DFT results

Within PBEsol, a (11-20)-oriented CdS surface (space group #194) (11.5-Å-thick slab) is found to have a ⟨d_NN⟩ of 2.609 Å, a film thickness (nucleus to nucleus) of 10.83 Å and a shortest interatomic distance d_min of 2.606 Å.

Within PW91, the (111) surface of L12 Ni3Mn (space group Pm-3m) (4.0 Å film) is found to have a magnetization M of 1.41 μB per atom.

Within LDA, the neutral V_O defect (site 3 of 4) in Mg2ZnO3 (space group #164) (48 atoms per supercell, pure elements as reference) is found to have a formation enthalpy of 7.53 eV.

Within PET-OMat-S (machine-learned potential), Hg4SeTe2S (space group #6) is found to have a heat of formation of -0.15 eV/atom.

Within PBEsol, a (11-20)-oriented SrFCl surface (space group #194) (4.1-Å-thick slab) is found to have an ionization potential (IP) of 7.60 eV.

The neutral Co_Pt defect in Co3PtGeSi3 (space group #146) (supercell of 32 atoms) was studied in optB86b-vdW, where its density of states N(E) averaged over approximately E_F ± 0.4 eV equals 0.394 states/eV per atom.

Within r2SCAN, a neutral Te-on-Sb antisite in SrHfSb2Te2 (space group P4mm) (24-atom cell) is found to have a mean radial displacement of the defect's first coordination shell (positive outward) of 0.043 Å and a largest host-atom relaxation distance of 0.075 Å.

The Hg_Bi defect (site 2 of 2) in NiBi2TiS6 (space group #146) (1 out of 8) was studied in PBEsol (remark: not the ground state), where its calculated energy of the lowest unoccupied state relative to the highest occupied state equals 0.000 eV.

MgLuYAl (space group #216) was studied in PBEsol, where its mean atomic volume equals 23.3 Å^3/atom.

a (100)-oriented Nb3V surface (space group #51) (8.0-Å-thick slab) was studied in PBEsol, where its E_vac − E_F equals 3.68 eV.

The Fe_Ga defect (site 2 of 4) in InGa4AlN6 (space group #156) (with 25% iron) was studied in PBEsol (remark: doubtful: the moment doesn't fit the electron count, so bands are partly filled on this k-mesh), where its calculated energy of the lowest unoccupied state relative to the highest occupied state equals 0.000 eV.

Within LDA, a 2D sheet of ScGe2SbS5 (space group #156) (1-layer) (remark: doubtful) is found to have an electron effective mass m* of 3.18 m_e.

Cs6O2ICl (space group #187) was studied in PBE+D3 (remark: doubtful: it includes the strain energy of another functional's geometry), where its enthalpy of mixing ΔH_mix from the P63/mmc end members Cs3OI and Cs3OCl equals 9.370 meV per atom.

The N_O defect (4-fold site) in SnSiO4 (space group #65) (3.12% N doping, +3% biaxial strain in the (010) plane ({110} in the parent tetragonal cell)) was studied in HSE06@PBE, where its calculated largest eigenvalue gap in the neighborhood of the Fermi level equals 2.950 eV, its calculated energy of the lowest unoccupied state relative to the highest occupied state equals 2.950 eV, its total spin magnetic moment of the cell equals 1 Bohr magnetons and its largest on-site spin moment equals 0.311 Bohr magnetons.

a (100)-oriented InAlN2 surface (space group #31) (6.6-Å-thick slab) was studied in HSE06@PBE, where its electron affinity equals 3.97 eV.

In4GaSb5 (space group #8) was studied in r2SCAN (remark: doubtful: the gap is so narrow that the bands may be crossed or inverted), where its calculated bandgap energy equals 0.02 eV. When Ga0.2In0.8Sb (alloy, F-43m) is measured, the band gap is 0.23 eV (polycrystal, 300 K, electrical and optical).

The Si_Al defect in Ga2AlPAs2 (space group #119) (1 out of 5) was studied in rev-vdW-DF2 (remark: doubtful: it includes the strain energy of another functional's geometry), where its energy of substitution equals 1.92 eV.

The (10-10) surface of hcp Sc (space group P63/mmc) (11.4 Å film) was studied in PET-MAD-S 1.6 (machine-learned potential), where its specific surface energy equals 1.41 J/m^2.

The (100) surface of ScIrSi3 (space group I4mm) (4.1 Å film) was studied in MACE-MPA-0 (machine-learned potential), where its specific surface energy equals 1.13 J/m^2.

Within PBE, the neutral Fe_Ge defect in briartite (Cu2FeGeS4) (32 atoms per supercell, pure elements as reference) (remark: not the ground state) is found to have a formation enthalpy of 0.59 eV.

A 2D sheet of Hf3S2Se2Te2 (space group #12) (1-layer) was studied in PBE+D3(BJ), where its energy of cleavage equals 0.38 J/m^2.

Within r2SCAN+rVV10, a 2D sheet of Sn2PtS3Se3 (space group #8) (1-layer) is found to have an energy of cleavage of 0.29 J/m^2.

The neutral V_S defect (site 2 of 3) in TiSnS3Se (space group #156) (24 atoms per supercell, pure elements as reference) was studied in PET-OMat-S+D3(BJ) (machine-learned potential), where its formation enthalpy equals 2.92 eV.

Within SevenNet-l3i5 (machine-learned potential), the Ta_W defect (site 1 of 2) in WSiC2 (space group #156) (1 out of 8) is found to have an energy of substitution of -0.67 eV.

Within MEAM (force field), a (10-10)-oriented dhcp Al surface (9.9-Å-thick slab) is found to have a specific surface energy of 0.65 J/m^2. Experiment gives Al (Fm-3m) a mean surface energy of 0.98 J/m² (crystal-vapor).

a (0001)-oriented 2H-Ag surface (14.4-Å-thick slab) was studied in PBE, where its specific surface energy equals 0.73 J/m^2. Measurements on Ag (Fm-3m) find a mean surface energy of 1.14 J/m² (crystal-vapor).

The (0001) surface of Mg3Au (space group P63/mmc) (8.5 Å film) was studied in PET-MAD-S 1.6 (machine-learned potential), where its specific surface energy equals 0.94 J/m^2.

Within PBE+D3(BJ), a neutral Se vacancy (site 1 of 4) in Ga2SeS (space group P3m1) (48-atom cell, from the pure elements) is found to have a formation enthalpy of 2.52 eV.

Within PBE+D3(BJ), a 2D sheet of MoSeTe (space group #186) (1-layer) is found to have a heat of formation of -0.33 eV/atom.

Within PBE, a (100)-oriented LaPt2Si2 surface (space group #129) (8.6-Å-thick slab) is found to have a specific surface energy of 1.14 J/m^2.

Within MEAM (force field), the (010) surface of PdNi3 (space group P21/m) (7.2 Å film) is found to have a specific surface energy of 1.85 J/m^2.

Within r2SCAN+rVV10, 1T-TiTe2 (space group P-3m1) is found to have a density of states N(E) averaged over approximately E_F ± 0.2 eV of 0.403 states/eV per atom and an average Fermi velocity of 4.736 10⁵ m/s.